Computed values

Ag1 Au2 Bi1 Ca4 (R-3m, no. 166) by PET-OMat-S (machine-learned potential) => cell volume per atom 27 Å³ per atom
ordered BaSi0.25Ge0.75 (Cm, no. 8) by BEEF-vdW (remark: doubtful: it includes the strain energy of another functional's geometry) => formation energy from the elements -0.6 eV/atom
Ba1 Sn3 Zn1 (I4mm, no. 107) by MS1 (remark: doubtful: it includes the strain energy of another functional's geometry) => formation energy from the elements -0.4 eV/atom
ordered Sr0.25Ca0.75Mg (P4/mmm, no. 123) by PET-OMat-S (machine-learned potential) => lowest Γ-point phonon frequency excluding acoustic modes (imaginary reported as negative) 49.90 cm^-1